With DFT-LDA, we obtain for the NiCo₂Si₆ (100) surface (Immm) (7.5 Å slab) a vacuum work function of 5.2 eV.